DFT results

| crystal | case | functional | remark | result |
|---|---|---|---|---|
| clean W(110) | reaction MoOCl4 → MoOCl3* + Cl* at a full inhibitor layer of butanethiol (bound by BuSH → C4H9S* + ½ H2; 6.1 per nm²), 1.48 nm² cell | r²SCAN+rVV10 | the inhibitors move aside, over an unknown barrier | reacting Mo-Cl distance at the transition state 3.02 Å; reacting Mo-W distance at the transition state 2.90 Å; reacting Cl-W distance at the transition state 2.55 Å |
| clean Rh(111) | reaction MoO2Cl2 → MoO2Cl* + Cl* at a full inhibitor layer of butanethiol (bound by BuSH → C4H9S* + ½ H2; 7.0 per nm²), less one molecule per cell,, 0.99 nm² cell | r²SCAN+rVV10 | r2SCAN+rVV10's magnetism here may be an artefact; the reference layer relaxed to a lower form | reacting Mo-Cl distance at the transition state 2.82 Å; reacting Mo-Rh distance at the transition state 2.85 Å; reacting Cl-Rh distance at the transition state 2.35 Å |